Calculated properties

Q: What does DD-RSH-CAM give for an Al substitutional on La (Al_La) in bixbyite La2O3 (substitutional on Wyckoff letter d (multiplicity 24), surrounded by 6 oxygen atoms averaging 2.45 Å away)?
A: The distance from the Al atom to its nearest neighbour, O (charge -2) is 1.82 Å and the displacement of the Al atom from the lattice site (charge -2) is 1.35 Å.